Computed values

We ran r2SCAN+rVV10 on the reaction In(CH3)3(g) → In(CH3)2* + CH3* (dissociative adsorption; In(CH3)2 goes to the N atom and CH3 to the Al atom) at two bonded surface atoms (bare Al and bare N) on AlN(10-10) surface without adsorbates (cell cross-section 1.23 nm² parallel to the surface) and found that its In-N bond length of the newly formed bond in the product is 2.15 angstrom and its C-Al bond length of the newly formed bond in the product is 2.00 angstrom.